formula & system & theory & remark & result \\
\hline
aqueous cleavage of the Si-O bond of Si(CH3)2(OSi(CH3)3)-OSi(CH3)3 by OH⁻ & with 3 extra explicit water molecules and 1 M etchant, via an associative route & ωB97M-V/SMD//B3LYP-D4 & this method missed its lab check; in ωB97M-V/SMD it lies below a neighboring minimum, so is no barrier from that side & Gibbs free energy of the first transition state (Si-O bond formation) relative to the separated reactants at 25 °C 79.5 kJ/mol \\
aqueous cleavage of the Si-H bond of Si(SiH3)(CH3)(OH)-H (a cluster model of silicon with carbon) by water & 3 additional explicit water molecules, pure water, associative mechanism & DLPNO-CCSD(T)/CBS//B3LYP-D4 plus ωB97M-V/SMD solvation & this method missed its lab check; in ωB97M-V/SMD it lies below a neighboring minimum, so is no barrier from that side & activation free energy ΔG‡ from the isolated reactants to TS1 at 25 °C (H transfer with formation of the Si-O bond) 116.4 kJ/mol \\
hydrolysis of the Ge–Sn bond in the GeSn cluster model GeH₃-SnH₃ by H2O in aqueous solution & in neat water with 3 additional explicit waters, direct route without adduct formation & ωB97M-V/C-PCM//B3LYP-D4 & this method missed its lab check; no saddle was found, so a constrained structure stands in for it; a structure keeps a stray imaginary mode & free energy of TS1 (forming Ge-O, breaking Ge-Sn) relative to isolated reactants at 25 °C 148.6 kJ/mol \\
aqueous reaction of the OH⁻ ion with BF₂-OSi(OH)₃ (a model cluster for borosilicate glass) that breaks the B–O bond & with 3 extra explicit water molecules and 1 M etchant, via an associative route & PBE0-D3(BJ)/SMD//B3LYP-D4 & this method missed its lab check; no saddle was found, so a constrained structure stands in for it & free energy of TS1 with respect to the isolated reactants at 25 °C (B–O formation with 2 H transfers) -21.0 kJ/mol; Gibbs energy of the B–O cleavage transition state (TS2) at 25 °C measured from the reactants at infinite separation -18.6 kJ/mol \\
wet-chemical oxidation of the Ge-Si bond in native-oxide-capped SiGe (Ge(OSiH₃)₃-SiH₃ cluster) by aqueous PAA (peracetic acid) & explicit solvation by 3 extra waters, 1 molar etchant, oxidation in more than one elementary step & r2SCAN-D4/SMD//B3LYP-D4 & this method missed its lab check; no saddle was found, so a constrained structure stands in for it & Gibbs free energy of the first transition state (Si-O bond formation) relative to the separated reactants at 25 °C 38.3 kJ/mol \\
Si–H oxidation in Si(GeH₃)₂(OH)–H (SiGe cluster model) by H₂O₂(aq) & explicit solvation by 3 extra waters, 1 molar etchant, oxidation in more than one elementary step & ωB97M-V/SMD//B3LYP-D4 & this method missed its lab check; in ωB97M-V/SMD it lies below a neighboring minimum, so is no barrier from that side & activation free energy ΔG‡ from the isolated reactants to TS1 at 25 °C (H transfer with formation of the Si-O bond) 83.2 kJ/mol \\
Ge-H bond cleavage in GeH(SiH₃)F-H (SiGe cluster model) by aqueous HF & with 3 extra explicit water molecules and 1 M etchant, via an associative route & DLPNO-CCSD(T)/CBS//B3LYP-D4 plus ωB97M-V/SMD solvation & this method missed its lab check; in ωB97M-V/SMD it lies below a neighboring minimum, so is no barrier from that side & free energy of TS1 with respect to the isolated reactants at 25 °C (Ge–F formation with 2 H transfers) 54.2 kJ/mol \\
Si–Ge bond cleavage in SiH₂F-GeH₃ (a cluster model of SiGe) by HF₂⁻ in aqueous solution & with 3 extra explicit water molecules and 1 M etchant, via an associative route & LC-ωPBE-D3(BJ)/SMD//B3LYP-D4 & this method missed its lab check; no saddle was found, so a constrained structure stands in for it & Gibbs free energy of the first transition state (Si-F bond formation) relative to the separated reactants at 25 °C 32.4 kJ/mol \\